Calculated properties

Crystal, Space group, System, Functional, Remark, Result
"P21/c-phase Hf0.5Zr0.5O2 with 6.25% of cation sites Gd, 3.12% of cation sites Ge and 1.56% of O sites vacant to compensate charge", -, "σ = 0, single SQS configuration, Zr15Hf14Gd2GeO63", r²SCAN+rVV10, not checked against measurements, ΔE vs. Pca2_1 -24.4 meV per formula unit
single Al_ad on Si(111) with all top-layer Si atoms singly Cl-terminated, -, -, transition-state theory on PBEsol with r²SCAN+rVV10's prefactor, the same calculation in r2SCAN+rVV10 missed its lab check on barriers, Γ_hop per path in the easiest direction at 25 °C 2.1e+09 s⁻¹; Γ_hop per path in the easiest direction at 100 °C 8.7e+09 s⁻¹; Γ_hop per path in the easiest direction at 250 °C 4.5e+10 s⁻¹; Γ_hop per path in the easiest direction at 400 °C 1.1e+11 s⁻¹
amorphous InGaZnO4 (a-InGaZnO4), -, "In atom (bonded to 6 O; to 5 O without the defect; 2.95 Å from the defect) at interstitial H (charge -1; as a hydroxyl; nearest metals Zn at 2.5 Å, Zn at 2.5 Å, Ga at 2.7 Å, In at 2.9 Å and Ga at 3.0 Å)", DFT (r2SCAN), "such values missed their lab check, which had only other elements; a learned potential made the glass; it may ionize in a larger cell; metals trap two of the electrons, and in HSE06 such forms are almost never as stable as charge +1", ¹¹⁵In NMR quadrupolar coupling parameter C_Q -218 MHz; electric field gradient asymmetry parameter 0.45
Zn2SnO4, P4122, "Au on Zn's site, on the 4c site with 4 O neighbours at a mean 1.99 Å", DD-RSH-CAM, -, "minimum Au–O interatomic distance in charge state -1 2.00 Å; Δr(Au) from the lattice site, q = -1 0.73 Å"